DFT results

| Compound | System | Theory | Remark | Result |
|---|---|---|---|---|
| Ga$_{2}$O$_{3}$ (amorphous) | Ga atom (bonded to 4 O; 3.80 Å from the defect) at an O vacancy holding two H (charge 0; as two H on metals; the missing O was bonded to 3 Ga; nearest metals Ga at 1.6 Å, Ga at 2.0 Å, Ga at 2.1 Å, Ga at 3.0 Å and Ga at 3.6 Å) | LAK on r2SCAN geometries | such values missed their lab check; a learned potential made the glass | gallium-71 quadrupolar coupling C_Q 14.2 MHz |
| amorphous 2:3:1 indium-gallium-zinc oxide | Ga atom (bonded to 5 O; 3.99 Å from the defect) at an O vacancy with one H 2.5 Å away (charge -1; as H on metal; the missing O was bonded to 2 In, 1 Ga and 1 Zn; the metals nearest to the vacant site are In at 1.6 Å, Ga at 1.7 Å, Zn at 2.3 Å, In at 2.6 Å and In at 3.5 Å) | LAK on r2SCAN geometries | such values missed their lab check; a learned potential made the glass; metals trap two of the electrons, and in HSE06 such forms are almost never as stable as charge +1; the sign means little, as η is near 1 | gallium-71 quadrupolar coupling C_Q 12.6 MHz |
| a-GaZnO (Ga:Zn = 2:1) | Ga atom (bonded to 4 O at 1.80 to 1.89 Å), non-defective cell, melt-quench realization 4 | LAK on r2SCAN geometries | such values missed their lab check; a learned potential made the glass; the sign means little, as η is near 1 | gallium-71 quadrupolar coupling C_Q -13.3 MHz |
| amorphous In-Ga oxide (In:Ga = 1:5) | Ga atom (bonded to 5 O; to 4 O without the defect; 4.00 Å from the defect) at interstitial H (charge +1; as a hydroxyl; nearest metals Ga at 2.4 Å, Ga at 2.5 Å, Ga at 2.9 Å, In at 3.0 Å and Ga at 3.1 Å) | HSE06 on r2SCAN geometries | such values missed their lab check; a learned potential made the glass; includes a lasting rearrangement of the glass | gallium-71 quadrupolar coupling C_Q -21.2 MHz |
| a-GaZnO (Ga:Zn = 1:1) | Ga atom (bonded to 4 O and 1 H; to 4 O without the defect; 1.86 Å from the defect) at an O vacancy with one H 2.4 Å away (charge -1; as H on metal; the missing O was bonded to 1 Ga and 2 Zn; the metals nearest to the vacant site are Ga at 1.4 Å, Zn at 1.6 Å, Zn at 1.7 Å, Ga at 3.3 Å and Ga at 3.4 Å) | LAK on r2SCAN geometries | such values missed their lab check; a learned potential made the glass; metals trap two of the electrons | gallium-71 quadrupolar coupling C_Q -21.8 MHz |
| a-InGaO (In:Ga = 1:2) | Ga atom (bonded to 4 O; 3.16 Å from the defect) at interstitial H (charge -1; as a hydroxyl; nearest metals Ga at 2.5 Å, Ga at 2.6 Å, In at 2.8 Å, In at 3.0 Å and In at 3.1 Å) | LAK on r2SCAN geometries | such values missed their lab check; a learned potential made the glass; metals trap two of the electrons, and in HSE06 such forms are almost never as stable as charge +1; includes a lasting rearrangement of the glass | gallium-71 quadrupolar coupling C_Q 17.1 MHz |
| amorphous 1:4:1 indium-gallium-zinc oxide | Ga atom (bonded to 5 O; 3.53 Å from the defect) at interstitial H (charge +1; as a hydroxyl; nearest metals Ga at 2.4 Å, Zn at 2.5 Å, In at 2.6 Å, In at 2.8 Å and Zn at 3.4 Å) | DFT-r2SCAN | such values missed their lab check; a learned potential made the glass | gallium-71 quadrupolar coupling C_Q 8.7 MHz; η$_{Q}$ 0.82 |
| amorphous In-Ga oxide (In:Ga = 2:1) | Ga atom (bonded to 5 O; 3.53 Å from the defect) at an O vacancy holding one H (charge -1; as H on metal; the missing O was bonded to 2 In and 1 Ga; nearest metals Ga at 1.8 Å, In at 2.0 Å, In at 2.4 Å, In at 3.4 Å and In at 3.5 Å) | LAK on r2SCAN geometries | such values missed their lab check; a learned potential made the glass; it may ionize in a larger cell; metals trap two of the electrons, and in HSE06 such forms are almost never as stable as charge +1; includes a lasting rearrangement of the glass | gallium-71 quadrupolar coupling C_Q 16.6 MHz |
| a-GaZnO (Ga:Zn = 5:1) | Ga atom (bonded to 4 O at 1.80 to 1.88 Å) (the lower in coupling of 2 such), non-defective cell, melt-quench realization 4 | r2SCAN with semicore states | such values missed their lab check; a learned potential made the glass | gallium-71 quadrupolar coupling C_Q 15.3 MHz |
| a-InGaO (In:Ga = 1:1) | Ga atom (bonded to 4 O; 3.90 Å from the defect) at an O vacancy (charge +2; the missing O was bonded to 3 In and 1 Ga; nearest metals In at 2.0 Å, In at 2.1 Å, Ga at 2.3 Å, In at 2.5 Å and Ga at 3.3 Å) | HSE06 on r2SCAN geometries | such values missed their lab check; a learned potential made the glass | gallium-71 quadrupolar coupling C_Q 23.6 MHz |